Calculated properties

crystal  space group  functional  formation enthalpy [eV per atom]
NaNbOF4  Cc  r2SCAN+rVV10  -3.27